Computed values

beta-Si3N4, magnesium dopant on a silicon site (MgSi), charge 0, spin 1, about Cs symmetry, nucleus: N with 3 Si at 1.72 to 1.74 Å, 5.58 Å from the atom with the most spin, mean of 2 alike by DD-PBE0 on HSE06 geometries → isotropic ¹⁴N hyperfine coupling a 1.41 MHz, axial ¹⁴N hyperfine coupling b (A∥ = a + 2b) 0.92 MHz, quadrupole coupling eQVzz/h of ¹⁴N -2.18 MHz, net spin on the atom (in its Voronoi cell) 0.030 electrons
α-GaN, interstitial iron (Fe_i), charge +1, spin 3/2, about C3v symmetry, nucleus: N with 4 Ga at 1.94 to 2.09 Å and 1 Fe at 2.11 Å, 2.11 Å from the atom with the most spin, mean of 3 alike by HSE06 → isotropic ¹⁴N hyperfine coupling a 3.93 MHz, axial ¹⁴N hyperfine coupling b (A∥ = a + 2b) 0.42 MHz, quadrupole coupling eQVzz/h of ¹⁴N 0.43 MHz, field-gradient asymmetry η 0.53, net spin on the atom (in its Voronoi cell) 0.030 electrons, net s spin on the atom (in its PAW sphere) 0.004 electrons
Si2N2O [Cmc21], Al on Si's site next to a vacancy of O, charge 0, spin 1/2, about C1 symmetry, nucleus: N with 2 Si at 1.69 to 1.70 Å and 1 Al at 1.80 Å, 3.88 Å from the atom with the most spin by DD-PBE0 on HSE06 geometries (remark: this charge is never the stable one) → isotropic ¹⁴N hyperfine coupling a 9.12 MHz, axial ¹⁴N hyperfine coupling b (A∥ = a + 2b) 1.42 MHz, quadrupole coupling eQVzz/h of ¹⁴N -1.79 MHz, net spin on the atom (in its Voronoi cell) 0.027 electrons
wurtzite AlN, interstitial aluminum (Al_i), charge 0, spin 1/2, about Cs symmetry, nucleus: N with 4 Al at 1.85 to 1.90 Å, 3.65 Å from the atom with the most spin by r2SCAN on HSE06 geometries (remark: in a test radical the isotropic part was over 25% off the all-electron value) → isotropic ¹⁴N hyperfine coupling a 32.7 MHz, axial ¹⁴N hyperfine coupling b (A∥ = a + 2b) 2.84 MHz